Compound, Space group, System, Functional, Remark, Result, observed
Ga3AlAs4, P3m1, "neutral Ga vacancy (site 1 of 6), 48-atom cell", r2SCAN, -, mean outward shift of the defect site's first shell of neighbours -0.132 Å; largest shift of a host atom 0.169 Å, -
CCrNNb, P4/mmm, "neutral vacant C site, 32-atom host supercell", PBEsol, -, density of states within about 0.4 eV of the Fermi level 0.464 states/eV per atom; net spin moment of the cell 0.000 μB; largest spin moment on one atom 2.133 μB, -
Br2Pb3SeTe, P-1, -, HSE06, -, computed band gap 1.53 eV, -
Y2Pt8P, Cm, "neutral O interstitial, 33-atom cell", r2SCAN, -, largest shift of a host atom 0.353 Å, -
ZrNi2Si2, P4/nmm, "(100) surface, 3.8 Å film", r²SCAN+rVV10, -, density of states within about 0.2 eV of the Fermi level 0.586 states/eV per atom, -
Cr-Ni compound CrNi3, P4/mmm, "neutral Cr antisite on the Ni site (next to 12 Ni), 36-atom cell, Cr-rich growth conditions", MACE-MPA-0 (machine-learned potential), -, formation energy 0.07 eV, -
Fe3PtPdNi3, P4mm, -, r2SCAN, -, density of states within about 0.4 eV of the Fermi level 0.729 states/eV per atom; spin polarisation near the Fermi level -61.86 %; largest spin moment on one atom 3.265 μB, -
In3AlAs4, R-3m, "Sn substituting for In (site 2 of 2), 1 in 12", HSE06, doubtful: it includes the strain energy of another functional's geometry, substitution energy -0.01 eV, -
gallium phosphide (GaP), P42/mnm, -, PBEsol+D3, -, computed smallest direct gap 1.361 eV, GaP (F-43m): smallest direct gap = 2.9 eV (300 K)
In5N3P2, R3m, "(11-20)-oriented surface, 5.6 Å thick film", LDA, -, computed smallest direct gap 0.467 eV, -
Ti-Au-Al compound TiAuAl, F-43m, "(110)-oriented surface, 10.7 Å thick film", r²SCAN+SOC, doubtful: it includes the strain energy of another functional's geometry, surface energy 1.97 J/m², -
C40 Si2V, -, "(11-20)-oriented surface, 9.8 Å thick film", HISS, -, density of states within about 0.2 eV of the Fermi level 0.312 states/eV per atom, -